N_ad on ZrSi2(021) (Si termination), axes c < a < b, the most weakly bound atom of an adsorbed layer of 4.9 N atoms/nm² (3 per cell), with the others left on the surface, most stable site / rev-vdW-DF2 / height of the nitrogen atom over the uppermost atoms of the pristine surface: 0.33 Å / distance from the nitrogen atom to its nearest silicon neighbor: 1.77 Å / distance from the nitrogen atom to its nearest zirconium neighbor: 2.26 Å / d(N–N) to the nearest other atom of the adlayer: 2.65 Å / N Bader charge: -2.03 e
saddle-point configuration for an inward N hop at the (Ni,Si)-terminated NiSi(010) surface, axes b < a < c, the most weakly bound atom of an adsorbed layer of 5.2 N atoms/nm² (3 per cell), with the others left on the surface, between its most stable site on the surface and that up to 2.15 Å deep / rev-vdW-DF2 / height of the nitrogen atom over the uppermost atoms of the pristine surface: -0.16 Å / distance from the nitrogen atom to its nearest silicon neighbor: 1.78 Å / distance from the nitrogen atom to its nearest nickel neighbor: 1.94 Å / d(N–N) to the nearest other atom of the adlayer: 2.72 Å / N Bader charge: -1.80 e
saddle-point configuration for an inward N hop at the (Al,Ru)-terminated RuAl(110) surface, end states: most stable surface site and most stable subsurface site down to 2.15 Å, moving atom: the most weakly adsorbed of 4 N per cell (5.3 nm⁻²), others remain adsorbed / rev-vdW-DF2 / height of the nitrogen atom over the uppermost atoms of the pristine surface: -0.28 Å / distance from the nitrogen atom to its nearest aluminum neighbor: 1.87 Å / distance from the nitrogen atom to its nearest ruthenium neighbor: 1.91 Å / d(N–N) to the nearest other atom of the adlayer: 3.37 Å / N Bader charge: -1.62 e
interstitial nitrogen beneath the stepped Ir(211) surface, most favorable subsurface site in the 2.15–4.3 Å depth range for the most weakly adsorbed atom at a coverage of 5.5 N atoms per nm² (4 per supercell), the rest left on the surface / rev-vdW-DF2 / height of the nitrogen atom over the uppermost atoms of the pristine surface: -2.97 Å / distance from the nitrogen atom to its nearest iridium neighbor: 1.91 Å / d(N–N) to the nearest other atom of the adlayer: 4.24 Å / N Bader charge: -0.81 e
interstitial N beneath the Al-terminated (110) surface of γ-TiAl, indices of the four-atom cell, the most weakly bound atom of an adsorbed layer of 4.4 N atoms/nm² (3 per cell), with the others left on the surface, most stable site up to 2.15 Å deep / rev-vdW-DF2 / height of the nitrogen atom over the uppermost atoms of the pristine surface: -2.67 Å / distance from the nitrogen atom to its nearest titanium neighbor: 2.03 Å / distance from the nitrogen atom to its nearest aluminum neighbor: 2.06 Å / d(N–N) to the nearest other atom of the adlayer: 4.00 Å / N Bader charge: -2.13 e
transition state for diffusion of N into the Si-terminated hexagonal MoSi2(10-11) surface, end states: most stable surface site and most stable subsurface site down to 2.15 Å, moving atom: the most weakly adsorbed of 7 N per cell (9.8 nm⁻²), others remain adsorbed / rev-vdW-DF2 (remark: the layer reconstructs the surface, and other reconstructions may be lower; a whole plane shifted sideways, so it may depend on the slab's size; the highest saddle may be that of a move along the surface) / height of the nitrogen atom over the uppermost atoms of the pristine surface: 0.79 Å / distance from the nitrogen atom to its nearest silicon neighbor: 1.71 Å / d(N–N) to the nearest other atom of the adlayer: 2.76 Å / N Bader charge: -2.23 e